At the DFT (r2SCAN) level, rhombohedral Mg12Ga6Sn intermetallic (R-3, rhombohedral) shows a unscreened plasma energy of free electrons of 5.07 eV, a lowest plasmon of 12.64 eV, a plasmonic quality −ε1/ε2 at 633 nm of 1.3, a sunlight absorbed by an opaque piece of 17 %, a daylight through a 10 nm film of 13 % and a width of hyperbolic range of 0.00 eV.
At the DFT (r2SCAN) level, tetragonal Au5GeSb4 (I4/mmm, tetragonal) shows a unscreened plasma energy of free electrons of 8.98 eV, a least unscreened plasma energy over polarisations of 8.36 eV, a lowest plasmon of 9.77 eV, a plasmonic quality −ε1/ε2 at 633 nm of 1.2, a sunlight absorbed by an opaque piece of 16 % and a daylight through a 10 nm film of 16 %.
According to DFT (r2SCAN), tetragonal Mg3ZrIn4 intermetallic (I4/mmm, tetragonal) has a unscreened plasma energy of free electrons of 4.66 eV, a least unscreened plasma energy over polarisations of 4.56 eV, a lowest plasmon of 12.40 eV, a plasmonic quality −ε1/ε2 at 633 nm of 0.03, a sunlight absorbed by an opaque piece of 34 % and a daylight through a 10 nm film of 12 %.
According to DFT (r2SCAN), hexagonal PuRu3B2 (plutonium ruthenium boride) (P6/mmm, hexagonal) has a unscreened plasma energy of free electrons of 4.18 eV, a least unscreened plasma energy over polarisations of 3.43 eV, a lowest plasmon of 15.84 eV, a plasmonic quality −ε1/ε2 at 633 nm of 0.11, a sunlight absorbed by an opaque piece of 41 % and a daylight through a 10 nm film of 25 %.
At the DFT (r2SCAN) level, orthorhombic VCoNiIr intermetallic (Pmmm, orthorhombic) shows a unscreened plasma energy of free electrons of 4.32 eV, a least unscreened plasma energy over polarisations of 4.22 eV, a lowest plasmon of 23.95 eV, a plasmonic quality −ε1/ε2 at 633 nm of 0.03, a sunlight absorbed by an opaque piece of 33 % and a daylight through a 10 nm film of 8 %.
According to DFT (r2SCAN), monoclinic Cu2AuAl2 intermetallic (C2/m, monoclinic) has a unscreened plasma energy of free electrons of 6.40 eV, a least unscreened plasma energy over polarisations of 5.29 eV, a lowest plasmon of 15.37 eV, a plasmonic quality −ε1/ε2 at 633 nm of 0.54, a sunlight absorbed by an opaque piece of 31 % and a daylight through a 10 nm film of 21 %.
At the DFT (r2SCAN) level, tetragonal TiPt5Ga intermetallic (P4/mmm, tetragonal) shows a unscreened plasma energy of free electrons of 4.09 eV, a least unscreened plasma energy over polarisations of 3.07 eV, a lowest plasmon of 22.89 eV, a sunlight absorbed by an opaque piece of 40 %, a daylight through a 10 nm film of 8 % and a width of hyperbolic range of 0.03 eV.
According to DFT (r2SCAN), AlZr4Se8 (F-43m) has a unscreened plasma energy of free electrons of 1.78 eV, a lowest plasmon of 18.71 eV, a sunlight absorbed by an opaque piece of 71 %, a daylight through a 10 nm film of 52 % and a mean interband ε2 from 800 to 2500 nm of 6.5.
At the r2SCAN+rVV10 level, monoclinic Ba2NiP2 (barium nickel phosphide) (C2/m, monoclinic) shows a unscreened plasma energy of free electrons of 1.91 eV, a least unscreened plasma energy over polarisations of 0.92 eV, a lowest plasmon of 11.41 eV, a sunlight absorbed by an opaque piece of 62 %, a daylight through a 10 nm film of 44 % and a width of hyperbolic range of 0.12 eV.
According to DFT (r2SCAN), tetragonal PdCu2Zn4 intermetallic (I4/mmm, tetragonal) has a unscreened plasma energy of free electrons of 7.15 eV, a least unscreened plasma energy over polarisations of 6.99 eV, a lowest plasmon of 12.61 eV, a plasmonic quality −ε1/ε2 at 633 nm of 3.2, a sunlight absorbed by an opaque piece of 18 % and a daylight through a 10 nm film of 45 %.
According to DFT (r2SCAN), tetragonal YPtCuSi2 (yttrium platinum copper silicide) (P4/nmm, tetragonal) has a unscreened plasma energy of free electrons of 5.45 eV, a least unscreened plasma energy over polarisations of 4.42 eV, a lowest plasmon of 17.39 eV, a plasmonic quality −ε1/ε2 at 633 nm of 0.05, a sunlight absorbed by an opaque piece of 43 % and a daylight through a 10 nm film of 35 %.
According to DFT (r2SCAN), CaPtSn (P-62m) has a unscreened plasma energy of free electrons of 3.79 eV, a least unscreened plasma energy over polarisations of 3.35 eV, a lowest plasmon of 13.02 eV, a plasmonic quality −ε1/ε2 at 633 nm of 0.08, a sunlight absorbed by an opaque piece of 44 % and a daylight through a 10 nm film of 30 %.
According to DFT (r2SCAN), La3Pd2Ag4 (C2/m) has a unscreened plasma energy of free electrons of 3.38 eV, a least unscreened plasma energy over polarisations of 3.05 eV, a lowest plasmon of 10.35 eV, a plasmonic quality −ε1/ε2 at 633 nm of 0.36, a sunlight absorbed by an opaque piece of 42 % and a daylight through a 10 nm film of 39 %.
At the DFT (r2SCAN) level, Cu2MnSb (P4/mmm) shows a unscreened plasma energy of free electrons of 4.61 eV, a least unscreened plasma energy over polarisations of 4.27 eV, a lowest plasmon of 15.43 eV, a sunlight absorbed by an opaque piece of 39 %, a daylight through a 10 nm film of 19 % and a width of hyperbolic range of 0.00 eV.
According to DFT (r2SCAN), rhombohedral Sr4MgIn2 intermetallic (R-3m, rhombohedral) has a unscreened plasma energy of free electrons of 1.88 eV, a lowest plasmon of 9.59 eV, a sunlight absorbed by an opaque piece of 47 %, a daylight through a 10 nm film of 30 %, a width of hyperbolic range of 0.00 eV and a mean interband ε2 from 800 to 2500 nm of 24.
At the DFT (r2SCAN) level, orthorhombic Y3Rh4Zn4 intermetallic (Immm, orthorhombic) shows a unscreened plasma energy of free electrons of 3.58 eV, a least unscreened plasma energy over polarisations of 2.86 eV, a lowest plasmon of 13.13 eV, a plasmonic quality −ε1/ε2 at 633 nm of 0.23, a sunlight absorbed by an opaque piece of 36 % and a daylight through a 10 nm film of 18 %.